{"compound": "Sr₂SiSe₂S₂", "space_group": "P2₁/m, No. 11", "system": "conduction-band electrons", "method": "r²SCAN with spin–orbit coupling", "Seebeck coefficient S at T = 600 K and doping concentration 1e+18 cm⁻³ [μV/K]": -599, "Seebeck coefficient S at T = 600 K and doping concentration 1e+19 cm⁻³ [μV/K]": -402, "Seebeck coefficient S at T = 600 K and doping concentration 1e+20 cm⁻³ [μV/K]": -212, "Seebeck coefficient S at T = 600 K and doping concentration 1e+21 cm⁻³ [μV/K]": -89}
{"compound": "BaAl2Ge2", "space_group": "Pnma", "method": "HSE06 with spin–orbit coupling", "σ/τ (undoped, 300 K) [×10¹⁸ per Ω m s]": 8.3, "σ/τ (undoped, 600 K) [×10¹⁸ per Ω m s]": 11, "σ/τ (undoped, 900 K) [×10¹⁸ per Ω m s]": 15}